{"formula": "BaPbZr2O6", "sg": "Pmm2", "case": "-1.5% biaxial strain in the (001) plane", "xc": "vdW-DF", "total energy per atom referenced to zero strain [meV/atom]": 5.449, "average in-plane stress (tensile positive) [GPa]": -3.654}
{"formula": "GaAlB2N4", "sg": "Cm", "case": "ε_biax = -3% in the (100) plane, all other strains zero", "xc": "DFT (LDA)", "effective mass of electrons [m0]": 0.55}